DFT results

When a crystal of AlSb grown at anion share 0.3 and a temperature of 400 °C, with zinc doping of 10^17.55 per cm³ is calculated with r²SCAN, the log₁₀(p/cm⁻³) is 17.48, the acceptor ionization energy is 0.0334 eV and the supersaturation Δμ is -0.492 eV. We ran HSE (33% exact exchange) defect energies in mass action on a crystal of SnSe grown at anion share 1 and a temperature of 700 °C, with sodium doping of 10^19.95 per cm³ and found that its log₁₀(p/cm⁻³) is 20.07 and its supersaturation Δμ is -0.0423 eV.